DFT results

## Ir4Ti3Mg (R-3m, No. 166)
AM05 results
remark: doubtful: it includes the strain energy of another functional's geometry
formation energy: -0.7 eV/atom

## AgRu4Nb3 (I4/mmm, No. 139)
r2SCAN results
remark: doubtful: it includes the strain energy of another functional's geometry
formation energy: -0.2 eV/atom

## AgCu3Ge2S4Se2 (P1, No. 1)
r2SCAN results
formation energy: -0.4 eV/atom

## wurtzite AlSb (P6_3mc, No. 186)
WC results
formation energy: -0.1 eV/atom
measured: AlSb (F-43m): formation enthalpy = -50.2 kJ/mol